First-principles data

Within PBEsol, the (010) surface of V3W2Mo3 [Immm] (8.7 Å film) is found to have a density of states within about 0.2 eV of the Fermi energy of 0.762 states/eV per atom.
Fe$_{5}$Pt$_{4}$ [I4/mmm] was studied in EAM (force field), where its bulk modulus K equals 191 GPa.
the NiAs-type aluminum phosphide(11-20) surface [P6$_{3}$/mmc] (8.9 Å thin film) was studied in HSE06, where its calculated bandgap energy equals 0.00 eV. In the lab, bulk AlP (phase not stated) shows a band gap of 2.45 eV (approximate).
Within PBEsol, a Sr-on-Rb substitution in RbGaH$_{2}$ [Pnma] (substituted fraction x = 1/16) is found to have a calculated largest E$_{g}$ near the Fermi energy of 1.377 eV and a calculated HOMO-LUMO energy gap ΔE$_{HL}$ of 0.000 eV.
Within HSE06, a neutral In vacancy defect in RbInP [C2/m] (36 atoms per supercell, pure elements as reference) (remark: doubtful: it includes the strain energy of another functional's geometry) is found to have an energy of formation of 2.92 eV.
The (100) surface of Sr2Zr2Sb2OF2 [I4/mmm] (6.5 Å film) was studied in r2SCAN, where its nearest-neighbor distance averaged over all atoms equals 2.450 Å, its slab thickness between the outermost nuclei equals 4.522 Å and its closest atom–atom distance equals 2.126 Å.
Within SevenNet-0 (machine-learned potential), the (11-20) surface of ZrAgAl [P-6m2] (9.0 Å film) is found to have a surface formation energy of 1.33 J/m2.
A Re-on-Ge substitution in Cu$_{2}$ZnGeTe$_{4}$ [I-42m] (substituted fraction x = 1/5) was studied in PET-MAD-S 1.6 (machine-learned potential), where its substitutional energy equals 2.63 eV.
ordered Ta$_{0.75}$Nb$_{1.25}$N$_{3}$ [Pm] was studied in HSE06 (remark: doubtful: the cells may differ in a second way, such as a distortion that only some of them made, so their differences needn't come from the stated change), where its density of states within about 0.4 eV of the Fermi energy equals 0.144 states/eV per atom.
A neutral P vacancy defect (site 1 of 6) in Ga$_{2}$B$_{5}$P$_{6}$Sb [R3m] (42 atoms per supercell, pure elements as reference) was studied in PET-MAD-S 1.6+D3(BJ) (machine-learned potential) (remark: doubtful: a label or description may not fit the structure that was computed), where its energy of formation equals 3.32 eV.
NiAl$_{12}$ [Im-3] was studied in PBEsol, where its density of states within about 0.4 eV of the Fermi energy equals 0.413 states/eV per atom.
Within SevenNet-0 (machine-learned potential), La$_{5}$YAg$_{4}$ [P4/mmm] is found to have a ΔE$_{f}$ of -0.20 eV atom⁻¹.